First-principles data

amorphous SiO2 capped with amorphous Hf0.5Zr0.5O2, O atom (bonded to 1 H at 0.97 Å and 3 Hf at 2.15 to 2.35 Å; bonded to the added H; 4.4 Å into the amorphous Hf0.5Zr0.5O2 from the interface) at interstitial H (charge +1; 4.6 Å into the amorphous Hf0.5Zr0.5O2 from the interface) in a stack by HSE06 ΔSCF (remark: atoms' shifts narrowly missed their lab check; one small model of the interface) → ΔBE (O 1s, same atom, with defect minus without) 2.56 eV